Task: estimate the ωB97M-V//r²SCAN+rVV10 with a CCSD(T) cluster correction result for the etch step (*O)SiF3 + HF(g) + HF(g) → *OH + HF(g) + SiF4(g) (HF breaking the last Si-O back bond, with a second HF as the proton's relay; once the site has reacted with 2 HF) on amorphous SiO2 with 4.1 OH per nm² (at a site where one Si atom starts bonded to F at 1.57, F at 1.57, F at 1.57, O at 1.59 Å, 1.45 nm² cell) (remark: not checked against measurements; one patch of a glass that a learned potential made; one site of one small amorphous model; the surface is metastable, as it has a lower form).
Answer: ΔEco-ads of the two molecules prior to reaction (negative means binding) -1.18 eV, reaction energy at infinite separation of both reactants and products -0.03 eV, energy of the adsorbed products relative to the separated reactants, before desorption -0.66 eV and desorption energy of the two gaseous products together 0.63 eV